* diffusion of the pair of substitutional Sn and a vacancy on Si sites along the (110) twin boundary in MnP-type NiSi: PBEsol (remark: not checked against measurements) energy change on moving the defect from bulk NiSi to the boundary (negative if energetically favourable) -1.13 eV